DFT results

| Formula | Symmetry | System | Theory | Remark | Result |
|---|---|---|---|---|---|
| Lu₄CGa₂ | I4/mmm, #139 | - | AM05 | - | density of states within about 0.2 eV of the Fermi energy 0.279 states/eV per atom |
| PbZn2O3 | Immm | at 2.5 GPa | r2SCAN | - | average volume per atom 12.4 Å3/atom |
| C6HBr2N3O6 | C2 | at 1.5 GPa | DD-RSH-CAM | - | calculated lowest direct bandgap 4.742 eV |
| Mg₅Ir₆Al intermetallic | Immm, #71 | - | PBEsol | - | wavenumber of the lowest-lying optical phonon at the Brillouin zone centre (negative if imaginary) 52.00 cm⁻¹ |
| Ni₂VPO₇ | Cm, #8 | parallel (FM) spin order | PBEsol | - | net spin moment 0.36 μB per atom |
| KCrF₂Cl₂ | P4/mmm, #123 | - | HSE06 | not the ground state | calculated E_gap 3.50 eV |
| Y3MnAl3Ga2 | P-62m | - | MACE-MPA-0 (machine-learned potential) | without LO-TO splitting | highest-frequency Γ mode without LO–TO splitting 273 cm⁻¹ |
| iridium rhodium sulfide (Ir₂RhS₈) | P1̄, #2 | - | r2SCAN | - | formation energy from the elements -0.46 eV atom⁻¹ |
| ZnSbP | P3m1, #156 | - | rSCAN | - | density of states within about 0.2 eV of the Fermi energy 0.342 states/eV per atom; Fermi velocity averaged over the Fermi surface 9.093 10⁵ m/s |
| CsKHgPb intermetallic | Ama2, #40 | - | r2SCAN | - | average volume per atom 43.6 Å3/atom |
| ordered Hf₀.₈Zr₀.₂S₁.₂Se₀.₈ | P3m1, #156 | pressure: 0.5 GPa | B1WC | - | calculated lowest direct bandgap 2.128 eV |
| Hf₃IrCu₂Al₃ intermetallic | P6̄2m, #189 | pressure: 12 GPa | r2SCAN-L | - | density of states within about 0.2 eV of the Fermi energy 0.619 states/eV per atom |